{"formula": "Σ17(530)[001] symmetric tilt interface in a bicrystal of fcc Rh", "xc": "r²SCAN + Landauer transport", "remark": "this method missed its lab check; may not be converged", "resistance–area product (RA) [fΩ m²]": 0.351, "mean electron reflectance [%]": 45.2, "Landauer conductance per unit cross-sectional area [×10¹⁵ S/m²]": 1.289}
{"formula": "asymmetric 64° (7 -5 10)/(3 -1 22) GB in C11b-WSi2", "xc": "r²SCAN + Landauer transport", "remark": "this method missed its lab check on pure metals' clean boundaries; a lower structure may exist; sensitive to the cell, as the crystal has few channels", "resistance–area product (RA) [fΩ m²]": 14.2, "average reflection probability R for electrons incident from the (7 -5 10) grain [%]": 67.3, "average reflection probability R for electrons incident from the (3 -1 22) grain [%]": 68.4, "Landauer conductance per unit cross-sectional area [×10¹⁵ S/m²]": 0.04771}
{"formula": "(122) twin interface in C54-phase TiSi2", "case": "with a the shortest axis and c the longest", "xc": "r²SCAN + Landauer transport", "remark": "this method missed its lab check on pure metals' clean boundaries", "resistance–area product (RA) [fΩ m²]": 1.66, "mean electron reflectance [%]": 51.1, "Landauer conductance per unit cross-sectional area [×10¹⁵ S/m²]": 0.3077}
{"formula": "Si substituting for Mo at the asymmetric 60° grain boundary (-9 3 4)/(-5 -1 20) in C11b MoSi2", "case": "lowest arrangement found, 3.32 antisite atoms per nm²", "xc": "r²SCAN + Landauer transport", "remark": "this method missed its lab check on pure metals' clean boundaries; a lower structure may exist; sensitive to the cell, as the crystal has few channels", "resistance–area product (RA) [fΩ m²]": 28.4, "average reflection probability R for electrons incident from the (-9 3 4) grain [%]": 76.5, "average reflection probability R for electrons incident from the (-5 -1 20) grain [%]": 80.0, "Landauer conductance per unit cross-sectional area [×10¹⁵ S/m²]": 0.02760}